Within RPBE, Re_5 on clean distorted-cubic TaN(100) (unreacted with the surface) (remark: the same calculation in r2SCAN+rVV10 missed its lab check; rests on an intact structure that is metastable against reacting with the surface; a soft, vacancy-free slab, unlike the real crystal; the flat form isn't level) is found to have an energy of the heaped or upright form less the flat-lying form of -0.87 eV.